short-circuited TiN(111)/wz-Al₀.₆₇Sc₀.₃₃N(0001)/TiN(111) heterostructure with each electrode terminated by its Ti plane, 8 cation planes thick, ordered alloy with zigzag chains of the rarer cation, rock-salt TiN strained to fit the film, abrupt single-domain model, polarized from bottom to top, with one N moved from the film's outermost layer into the electrode at the bottom interface, one per 55 Å², neutral cell by r²SCAN+rVV10 (remark: not checked against measurements; the electrode is strained by up to 5.6%) -> N transfer energy from the film into the electrode 8.64 eV, Bader electron transfer ΔN (defect → bottom-electrode atoms) -0.36, Bader electron transfer from the defect to the top electrode atoms -0.54, Bader partial charge of the migrated N -0.97 e, insertion depth of the moved N relative to the first metal plane of the electrode 3.18 Å
(0001)-oriented wurtzite AlN between short-circuited (110)-oriented RhAl electrodes, 8 cation planes thick, CsCl-type RhAl strained to fit the film, abrupt single-domain model, polarized from bottom to top, with one N moved from the film's outermost layer into the electrode at the top interface, one per 83 Å², neutral cell by r²SCAN+rVV10 (remark: not checked against measurements; the electrode is strained by up to 6.4%) -> N transfer energy from the film into the electrode 4.61 eV, Bader electron transfer ΔN (defect → bottom-electrode atoms) -0.11, Bader electron transfer from the defect to the top electrode atoms -0.96, Bader partial charge of the migrated N -1.94 e, insertion depth of the moved N relative to the first metal plane of the electrode 2.14 Å